PET-MAD-S 1.6 (machine-learned potential) run on MoSi₃C₄ (space group P3m1), neutral silicon on the molybdenum site (Si_Mo), 32 atoms per supercell, pure elements as reference finished: formation enthalpy = -0.8 eV
r²SCAN+D3(BJ) run on PbSnI₆ (space group R3) finished: volume = 42 Å3/atom
DFT-PBEsol run on scandium diboride, (112̄0)-oriented film, thickness of about 8 Å, with substitution of the outermost Sc by Y finished: electron work function = 2.9 eV
DFT-PBEsol run on CaMgH₄(001) surface (space group P2₁/m), 12.0 Å slab finished: calculated lowest direct bandgap = 3.353 eV
PET-OMAD-S (machine-learned potential) run on Cd2HgZn2Se5 (space group Cm) finished: volume = 26 Å3/atom
rVV10 run on Hf₃Zr₂S₉Se (space group Cm), 2D sheet, 2L finished: electron affinity = 5.4 eV
PW91 run on Si₃GeO₈ (space group C2), aluminum-on-silicon substitution (Al_Si) (site 1 of 2), 1 of 12 replaced finished: total spin moment per cell = 1 μB, largest single-site spin moment (m_max) = 0.165 μB
PBE+D3(BJ) run on CdHfCl6 (space group R3) finished: volume = 27 Å3/atom
PET-MAD-S 1.6 (machine-learned potential) run on Ga2Al2NAs3 (space group Pm) finished: volume = 20 Å3/atom
HSE06@PBE run on SiGe(112̄0) surface (space group P3m1), 7.9 Å thick hydrogen-passivated film finished: calculated lowest direct bandgap = 1.822 eV
LDA+U run on wurtzite copper(I) chloride finished: calculated band gap Eg = 1.9 eV; vs experiment: CuCl (F-43m): band gap 3.4 eV (0 K)
PET-OMat-S+D3(BJ) (machine-learned potential) run on Ga₄Te₂SeS (space group Cm) finished: volume = 26 Å3/atom
DFT-PBE run on NiFe(101̄0) surface (space group R3̄m), 5.0 Å slab finished: electron work function = 4.2 eV
optB88-vdW run on iridium(110) surface, 16.3 Å slab finished: electronic density of states near the Fermi level (within about 0.2 eV) = 1.175 states/eV per atom
DFT-PBEsol run on CoCu₃ (space group C2/c) finished: formation energy = 0.1 eV/atom
DFT-PBEsol run on Co₃Pd(110) surface (space group Pmmm), 4.1 Å slab finished: electron work function = 5.1 eV
r²SCAN+D4 run on alpha-cristobalite silica(101) surface, 8.0 Å slab (remark: doubtful: it includes the strain energy of another functional's geometry) finished: γ_surf = 1.3 J/m2; vs experiment: SiO2 (amorphous): mean surface energy 0.26 J/m² (296 K, total surface energy, anhydrous, heat of solution)
DFT-PBEsol run on gold (remark: doubtful) finished: Young's modulus E in the Hill approximation = 69.60 GPa, c11 = 193.7 GPa, c12 = 166.0 GPa; vs experiment: Young's modulus 80 GPa (fcc, 293 K), C11 186 GPa (fcc), C12 159 GPa (fcc)
MACE-MPA-0 (machine-learned potential) run on Ag3PS4 (space group Pmn21), (100) surface, 11.3 Å film finished: γ_surf = 0.2 J/m2
DFT-PBEsol run on Sc2InGaN4 (space group P21/m) finished: volume = 11 Å3/atom
DFT-PBE run on Ni2GaAs (space group Pmn21), (100) surface, 10.4 Å film finished: average nearest-neighbor distance = 2.343 Å, extent of the slab's atomic coordinates along the surface normal = 8.942 Å, closest atom–atom distance = 2.299 Å
PET-OMat-S (machine-learned potential) run on Mg₂Zn₅O₇ (space group R3m), copper-on-zinc substitution (Cu_Zn) (site 5 of 5), 1 of 15 replaced finished: substitution energy = 2.5 eV
PBE+D3(BJ) run on Al₇P₂As₅ (space group R3m), tin-on-arsenic substitution (Sn_As) (site 4 of 5), 1 of 15 replaced (remark: doubtful: the moment doesn't fit the electron count, so bands are partly filled on this k-mesh) finished: calculated maximum gap around the Fermi energy = 0.468 eV, calculated highest occupied to lowest unoccupied eigenvalue gap = 0.000 eV
PET-OMat-S (machine-learned potential) run on spinel silicon nitride, neutral interstitial nitrogen (Nᵢ), 28-atom simulation cell, Si-rich chemical potentials finished: formation enthalpy = 7.9 eV